{"formula": "Y2BiO3Br3", "sg": "P21/m, no. 11", "xc": "HSE06", "theoretical VBM–CBM gap [eV]": 4.8}